Q: What does r2SCAN give for Os2Al3-type Os2Al3(110) with a flat, clean surface (single primitive cell in the surface plane, no lateral supercell) (remark: not checked against measurements)?
A: The R_inter (fraction of electrons reflected into another band) is 0.40.